Compound & System & Functional & Remark & Result \\
\hline
perovskite-phase BaTiO$_3$ with La occupying 1 of the Ba sites and Ga occupying 1 of the Ti sites in 8 formula units & one SQS supercell relaxed to zero stress, R3m symmetry & HSE06 on r2SCAN+rVV10 geometries & not checked against measurements & computed energy band gap 3.76 eV \\
anatase TiO$_2$ supercell of 16 formula units with 1 La and 1 V substituting for Ti & most stable configuration found, fully relaxed cell, P1 symmetry & HSE06 on r2SCAN+rVV10 geometries & not checked against measurements & computed energy band gap 3.45 eV \\
(Y, P):Hf$_{0.5}$Zr$_{0.5}$O$_2$, antipolar orthorhombic Pbca, Y/(all cations) = 6.25%, P/(all cations) = 6.25% & no applied stress, one SQS realization with cell contents Hf$_{14}$Zr$_{14}$Y$_2$P$_2$O$_{64}$ & LDA & not checked against measurements & computed energy band gap (counting any defect levels) 3.47 eV \\
wurtzite-structure BeO with 8.33% of its cation sites occupied by Zn & zero stress, one Be$_{44}$Zn$_4$O$_{48}$ SQS supercell, coherent switching path through the planar layered-hexagonal structure & HSE06 on r2SCAN+rVV10 geometries & - & computed energy band gap (at the transition state) 7.08 eV \\
antipolar orthorhombic (Pbca) Hf$_{0.5}$Zr$_{0.5}$O$_2$ doped with 12.5 cat.% La, charge-compensated by oxygen vacancies on 3.12% of the O sites & coherent with the (111) plane of the polar phase at -2% biaxial strain, in its own most stable orientation, one SQS supercell (Hf$_{14}$Zr$_{14}$La$_4$O$_{62}$) & LDA & not checked against measurements & computed energy band gap (counting any defect levels) 3.78 eV \\
polar o-ZrO$_2$ co-doped with cation-site Sc (6.25%) and anion-site Cl (3.12%) & at zero stress, one Zr$_{30}$Sc$_2$O$_{62}$Cl$_2$ SQS realization, spatially uniform switching, roles of polar and spacer layers exchanged & HSE06 on r2SCAN+rVV10 geometries & - & computed energy band gap (at the transition state) 5.54 eV \\
(Zn, Zr)-codoped w-Al$_{0.75}$Sc$_{0.25}$N with Zn on 4.17% and Zr on 4.17% of cation sites & 0 GPa, one Al$_{32}$Sc$_{12}$Zr$_2$Zn$_2$N$_{48}$ quasirandom supercell, lowest of the unconstrained ferroelectric switching paths found, 48 formula units & HSE06 on r2SCAN+rVV10 geometries & - & computed energy band gap (at the transition state) 3.88 eV \\
polar orthorhombic (Pca21) HfO$_2$ with Sr on 6.25% of the cation sites and W on 6.25% of the cation sites & no applied stress, one SQS realization with cell contents Hf$_{28}$Sr$_2$W$_2$O$_{64}$ & HSE06 on r2SCAN+rVV10 geometries & not checked against measurements & computed energy band gap (counting any defect levels) 3.94 eV \\
lanthanum-doped wurtzite ZnO (8.33% of the cation sites) with 4.17% compensating cation vacancies & zero stress, one Zn$_{42}$La$_4$O$_{48}$ SQS supercell, coherent switching path through the planar layered-hexagonal structure & HSE06 on r2SCAN+rVV10 geometries & - & computed energy band gap (at the transition state) 2.60 eV \\
HfO$_2$ in the tetragonal P42/nmc phase with 6.25% lanthanum and 3.12% tungsten substitution on the cation sublattice & no applied stress, one SQS realization with cell contents Hf$_{29}$La$_2$WO$_{64}$ & HSE06 & not checked against measurements; the tetragonal cell is distorted, and is tetragonal only on average & computed energy band gap (counting any defect levels) 4.54 eV \\
(Ga, Gd)-codoped w-AlN with Ga on 12.5% and Gd on 12.5% of cation sites & zero stress, one Al$_{36}$Ga$_6$Gd$_6$N$_{48}$ SQS supercell, coherent switching path through the planar layered-hexagonal structure & HSE06 on r2SCAN+rVV10 geometries & 4f levels left out & computed energy band gap (at the transition state) 3.37 eV \\
van der Waals heterostructure of monolayer PtS$_2$ on polar monolayer Al$_2$Te$_3$ (α-In$_2$Se$_3$ structure) & 2×2 top layer, 30° interlayer rotation, √3×√3 polar bottom layer strained to fit, its intrinsic dipole pointing away from PtS$_2$ above its sixfold side & HSE06 on r2SCAN+rVV10 geometries & not checked against measurements & computed energy band gap 1.42 eV \\
polar orthorhombic (Pca21) Hf$_{0.5}$Zr$_{0.5}$O$_2$ with Mg on 6.25% of the cation sites and compensating vacancies on 3.12% of the O sites & (111) epitaxial film, +2% biaxial strain, alloy modeled by one Hf$_{15}$Zr$_{15}$Mg$_2$O$_{62}$ SQS, polarization reversal of 32 formula units along the lowest path found without constraints & HSE06 on r2SCAN+rVV10 geometries & - & computed energy band gap (at the transition state) 5.40 eV \\
zinc blende ZnO:S with S on 2.08% of anion sites & relaxed lattice, Zn$_{48}$O$_{47}$S simulation cell & HSE06 on r2SCAN+rVV10 geometries & this method missed its lab check & computed energy band gap (counting any defect levels) 2.38 eV \\
m-Hf$_{0.5}$Zr$_{0.5}$O$_2$ (space group P21/c) with uncompensated oxygen vacancies at 3.12% of oxygen sites & coherent with the (001) plane of the polar phase at -2% biaxial strain, in its own most stable orientation, one SQS supercell (Hf$_{16}$Zr$_{16}$O$_{62}$) & r²SCAN & not checked against measurements & computed energy band gap (counting any defect levels) 1.21 eV \\
bilayer of GaSe-type Ga2SeTe (Te-Ga-Ga-Se from the bottom) on ZrSe2 in AbC BccB stacking & stacking order: bottom → top, anions: uppercase, in-plane lattices: strained to match & rev-vdW-DF2 with spin-orbit coupling & not checked against measurements; rough, as the gap is nearly or fully closed; a negative gap means that bands overlap & computed energy band gap -0.30 eV \\
Zn/Mo co-doped rocksalt GaN with 25% Zn and 8.33% Mo on the cation sites & no applied stress, one SQS realization with cell contents Ga$_{32}$Zn$_{12}$Mo$_4$N$_{48}$ & HSE06 on r2SCAN+rVV10 geometries & this method missed its lab check & computed energy band gap (counting any defect levels) 1.69 eV \\
polar orthorhombic (Pca21) ZrO$_2$ with Sr on 6.25% of the cation sites and compensating vacancies on 3.12% of the O sites & coherent with the (001) plane of the polar phase at -2% biaxial strain, in its own most stable orientation, one SQS supercell (Zr$_{30}$Sr$_2$O$_{62}$) & HSE06 on r2SCAN+rVV10 geometries & not checked against measurements & computed energy band gap (counting any defect levels) 5.09 eV \\
wurtzite-structure ZnO with 4.17% of its cation sites occupied by Co & 0 GPa, one Zn$_{46}$Co$_2$O$_{48}$ quasirandom supercell, lowest of the unconstrained ferroelectric switching paths found, 48 formula units & r2SCAN+rVV10 & a structure has almost no gap, so the k-mesh may be too coarse & computed energy band gap (at the transition state) 0.07 eV \\
polar orthorhombic (Pca21) HfO$_2$ with In on 6.25% of the cation sites and compensating vacancies on 1.56% of the O sites & film orientation (111), biaxial strain +2%, one Hf$_{30}$In$_2$O$_{63}$ SQS, switching path: uniform, via Pbcm, oxygen through the cation planes & HSE06 on r2SCAN+rVV10 geometries & - & computed energy band gap (at the transition state) 4.91 eV \\
(Y,P)-codoped HfO$_2$ in the non-polar Pbcn phase, with Y on 3.12% and P on 3.12% of cation sites & no applied stress, one SQS realization with cell contents Hf$_{30}$YPO$_{64}$ & GGA-PBEsol & not checked against measurements & computed energy band gap (counting any defect levels) 4.45 eV \\
Li/Al co-doped rocksalt ZnO with 8.33% Li and 8.33% Al on the cation sites & no applied stress, one SQS realization with cell contents Zn$_{40}$Li$_4$Al$_4$O$_{48}$ & HSE06 on r2SCAN+rVV10 geometries & this method missed its lab check & computed energy band gap (counting any defect levels) 3.14 eV \\
(Ca, Sn)-codoped w-GaN with Ca on 12.5% and Sn on 12.5% of cation sites & no applied stress, one SQS realization with cell contents Ga$_{36}$Ca$_6$Sn$_6$N$_{48}$ & HSE06 on r2SCAN+rVV10 geometries & this method missed its lab check & computed energy band gap (counting any defect levels) 1.65 eV \\
GdScO$_3$ (perovskite) & film orientation: (111), biaxial strain: +2%, SG: P21/c & DD-PBE0 on r2SCAN+rVV10 geometries & not checked against measurements; 4f levels left out & computed energy band gap 6.65 eV \\